{"compound": "Au2 Ga2 Ni3", "space_group": "R-3m", "method": "PET-OMat-S (machine-learned potential)", "volume per atom [Å³/atom]": 14.3}